[LDA] Ti3Al5 (Pmmm), -2% uniaxial strain along [100]: computed band gap = 0.00 eV
[PET-OMat-S (machine-learned potential)] Ge3Si (P3m1): lowest optical phonon at the zone centre (negative if imaginary) = 52.66 cm⁻¹
[ADP (force field)] hcp Ni, -2.4% biaxial strain in the (11-20) plane: lowest optical phonon at the zone centre (negative if imaginary) = 136.0 cm⁻¹
[r2SCAN] BaCaMg4P4 (P2/m), +3% biaxial strain in the (100) plane, other dimensions held: mean distance to the nearest neighbour = 2.726 Å, shortest distance from Ba to its first shell of neighbours = 3.248 Å, longest distance from Ba to its first shell of neighbours = 3.268 Å
[LDA+SOC] WReS3Se (P3m1): computed band gap = 0.00 eV
[PBEsol] WRu3O8 (C2/m), -4.5% biaxial strain in the (010) plane, other dimensions held (remark: doubtful: the cells may differ in a second way, such as a distortion that only some of them made, so their differences needn't come from the stated change): density of states within about 0.4 eV of the Fermi level = 0.547 states/eV per atom, energy relative to the unstrained cell = 88.40 meV/atom, mean in-plane stress, positive in tension = -28.76 GPa
[SevenNet-0 (machine-learned potential)] BaCa2PbO (P4/mmm), +0.5% biaxial strain in the (100) plane: lowest optical phonon at the zone centre (negative if imaginary) = 23.37 cm⁻¹
[PBEsol] In2PAs (P-4m2), +0.8% biaxial strain in the (110) plane (remark: without LO-TO splitting): top optical phonon = 294 cm⁻¹
[r2SCAN+D3(BJ)-ATM] TiSTe, two-dimensional (2D) nanosheet (remark: doubtful): density of states within about 0.2 eV of the Fermi level = 0.300 states/eV per atom
[r2SCAN] Pb4C3Ge (P-4m2), +2% biaxial strain in the (001) plane, other dimensions held: density of states within about 0.2 eV of the Fermi level = 0.187 states/eV per atom, mean in-plane stress, positive in tension = 2.920 GPa
[PBE+rVV10L] MgInS2I (P2/m): mean electron mass = 0.18 electron masses
[PBE] Fe2P-type CoNiP: volume = 10.8 Å³ per atom
[HSE06@PBE] Na2ZnTe2 (P21/c): computed band gap = 2.43 eV
[PBE] FeCoPt2 (Fm-3m) (remark: not the ground state): net moment = 1.43 μB per atom
[r2SCAN] InGaSeTe (Fmmm), +1.5% biaxial strain in the (001) plane: energy relative to the unstrained cell = 2.136 meV/atom, mean in-plane stress, positive in tension = 0.836 GPa
[PET-OMat-S+D3(BJ) (machine-learned potential)] Bi3SbTe6 (R3m), -1% biaxial strain in the (001) plane: energy relative to the unstrained cell = 1.006 meV/atom, mean in-plane stress, positive in tension = -0.481 GPa